First-principles data

Q: What does r2SCAN give for InAlBAs3 [Pm] (Pm order with 67% unlike pairs)?
A: The volume is 21 Å3/atom.

Q: What does rVV10 give for C13H17I2N5O2Pt [P-1]?
A: The enthalpy of formation is -0.2 eV atom⁻¹.

Task: estimate the r2SCAN result for CdHfN$_{2}$ [#156].
Answer: incompressibility 181 GPa

Task: estimate the r2SCAN result for CdCoF$_{5}$ [#71] (+3.6% shear strain between [010] and [001]).
Answer: largest local spin magnetic moment μ$_{spin}$ 3.263 μB, strain energy per atom -0.593 meV per atom and shear stress τ 0.142 GPa

Task: estimate the PBEsol result for Ti$_{6}$IrCo [#139].
Answer: density of states within about 0.2 eV of the Fermi energy 1.211 states/eV per atom, spin polarization near the Fermi level -1.25 % and largest local spin magnetic moment μ$_{spin}$ 0.679 μB

Q: What does PBEsol+DMFT give for Ti2MoRh [Fm-3m]?
A: The calculated band-gap energy is 0.0 eV.

Q: What does PET-OMat-S (machine-learned potential) give for TaFeGa$_{5}$ [#123] (-2.25% biaxial strain in the (001) plane)?
A: The volume is 15 Å3/atom.

Task: estimate the WC result for hcp Fe [P63/mmc] (spins up-up-down).
Answer: net magnetic moment μ 0.0 μ_B/atom
As measured, Fe (Im-3m) has a saturation moment per atom of 2.22 μB (from saturation magnetisation).

Task: estimate the r2SCAN+rVV10 result for MgNi2Cl6 [C2/m].
Answer: incompressibility 28 GPa

Task: estimate the PET-OMAD-S (machine-learned potential) result for HgAl4Sb4Te [R3m].
Answer: volume 30 Å3/atom

Task: estimate the N12 result for LuAu$_{2}$O$_{4}$ [#88] (remark: doubtful: it includes the strain energy of another functional's geometry).
Answer: enthalpy of formation -1.2 eV atom⁻¹

Task: estimate the PBEsol result for Ag2UF6 [P-62m].
Answer: density 7.670 g/cm3, mean nearest-neighbour distance 2.320 angstrom, a 6.212 angstrom, unit-cell edge length c 3.678 angstrom and average nearest-neighbor distance at the 6-coordinate Ag site 2.565 angstrom

Task: estimate the B3PW91 result for EuAgTeF [#129].
Answer: net magnetic moment μ 1.8 μ_B/atom

Task: estimate the PBEsol+DMFT result for Pd$_{3}$In [#221] (-0.8% uniaxial strain along [111]).
Answer: long-time d-shell moment in the paramagnet (maximum over sites) 0.030 μB, maximum short-time (τ = 0) d-shell moment 0.671 μB and mass enhancement m*/m 1.052

Q: What does r2SCAN give for CoRuAg14 [Cmmm] (remark: doubtful: it includes the strain energy of another functional's geometry)?
A: The enthalpy of formation is 0.2 eV atom⁻¹.

Q: What does PBEsol give for WTi$_{2}$IrO$_{8}$ [#35] (at 5 GPa)?
A: The density of states within about 0.4 eV of the Fermi energy is 0.192 states/eV per atom.